Computed values

the study of doping limits (r2SCAN, against HSE06's band edges) predicts that HfZr2N4 (Cmcm) has an n-type doping limit below the conduction band minimum of -1.32 eV, a p-type pinning energy relative to the VBM of 0.50 eV and a doping limit (lesser of n-type and p-type) of -1.32 eV.
the study of doping limits (r2SCAN, against HSE06's band edges) predicts that La3ScO6 (R-3) has an n-type doping limit below the conduction band minimum of 0.26 eV and a p-type pinning energy relative to the VBM of 0.89 eV.
the study of doping limits (r2SCAN, against HSE06's band edges) predicts that Mg3Ga8Al2Sn3P16 (Pmn21) has an n-type doping limit below the conduction band minimum of 0.71 eV, a p-type pinning energy relative to the VBM of 0.79 eV and a doping limit (lesser of n-type and p-type) of 0.71 eV.
the study of doping limits (r2SCAN, against HSE06's band edges) gives YSeF (yttrium fluoroselenide) (Cmcm) an n-type doping limit below the conduction band minimum of -0.12 eV and a p-type pinning energy relative to the VBM of 0.11 eV.
the study of doping limits (r2SCAN, against HSE06's band edges) predicts that Ag4(SO4)Te (P213) has an n-type doping limit below the conduction band minimum of -0.18 eV and a p-type pinning energy relative to the VBM of 0.52 eV.
the study of doping limits (r2SCAN+rVV10, against HSE06's band edges) predicts that MgHg2Se3 (Imm2) has an n-type doping limit below the conduction band minimum of -0.49 eV and a p-type pinning energy relative to the VBM of 0.13 eV.
the study of doping limits (r2SCAN+rVV10, against HSE06's band edges) gives KNaNb2Te4 (P-3m1) an n-type doping limit below the conduction band minimum of 1.66 eV and a p-type pinning energy relative to the VBM of -1.96 eV.
the study of doping limits (r2SCAN, against HSE06's band edges) gives Zn2OSe (I-42d) an n-type doping limit below the conduction band minimum of -1.04 eV, a p-type pinning energy relative to the VBM of 0.03 eV and a doping limit (lesser of n-type and p-type) of -1.04 eV.
the study of doping limits (r2SCAN, against HSE06's band edges) gives Rh6In3SbS4 (P2/m) an n-type doping limit below the conduction band minimum of 0.34 eV.
the study of doping limits (r2SCAN, against HSE06's band edges) predicts that 2H-cuprous aluminate has an n-type doping limit below the conduction band minimum of 1.27 eV and a p-type pinning energy relative to the VBM of -1.50 eV.
the study of doping limits (r2SCAN, against HSE06's band edges) gives SrMgSi (Pnma) an n-type doping limit below the conduction band minimum of -0.59 eV, a p-type pinning energy relative to the VBM of -0.65 eV and a doping limit (lesser of n-type and p-type) of -0.65 eV.
the study of doping limits (r2SCAN+rVV10, against HSE06's band edges) gives ordered CdSnSb1.5As0.5 (C2) an n-type doping limit below the conduction band minimum of -0.50 eV and a p-type pinning energy relative to the VBM of -0.15 eV.